{"formula": "the reaction CH3C(C)C(C)CHCHCC* → CH2C(C)C(C)CHCHCC* + H* on Ru(0001)", "xc": "harmonic transition-state theory on optB88-vdW//rev-vdW-DF2", "remark": "the same calculation in rev-vdW-DF2 missed its lab check on barriers", "log10 k_f(200 °C) in s⁻¹": 4.8, "log10 k_f(300 °C) in s⁻¹": 6.2, "log10 k_f(400 °C) in s⁻¹": 7.2, "log10(k_rev/s⁻¹) at 300 °C, per site at unit coverages": 5.6}
{"formula": "C₂H₆* dissociation to C₂H₅* + H* at the (111) surface of rhodium", "xc": "harmonic transition-state theory on r2SCAN+rVV10//rev-vdW-DF2", "remark": "the same calculation in rev-vdW-DF2 missed its lab check on barriers; the slab's lower magnetic state isn't used", "log10 k_f(200 °C) in s⁻¹": 7.5, "log10 k_f(300 °C) in s⁻¹": 8.3, "log10 k_f(400 °C) in s⁻¹": 8.8, "log10(k_rev/s⁻¹) at 300 °C, per site at unit coverages": 7.7, "log₁₀ of the surface reaction probability per collision from the gas phase at 300 °C": -2.4}
{"formula": "MoO₂Br* dissociation to MoO₂* + Br* at the (111) surface of molybdenum", "xc": "harmonic transition-state theory on r2SCAN+rVV10//rev-vdW-DF2", "remark": "the same calculation in rev-vdW-DF2 missed its lab check on barriers", "log10 k_f(200 °C) in s⁻¹": 9.8, "log10 k_f(300 °C) in s⁻¹": 10.3, "log10 k_f(400 °C) in s⁻¹": 10.6, "log10(k_rev/s⁻¹) at 300 °C, per site at unit coverages": 7.8}